DFT results

cubic La₁₂Co₆Ag (Im3̄, #204) | r2SCAN + SOC | orbital magnetic moment of lanthanum with spins along c: -0.003 μB | orbital magnetic moment of cobalt with spins along c: 0.038 μB | local orbital moment on La for spin quantisation along the a axis: -0.002 μB | local orbital moment on Co for spin quantisation along the a axis: 0.039 μB
CaW2O6 (C2/m) | r2SCAN+U | elastic tensor component C46: 14.4 GPa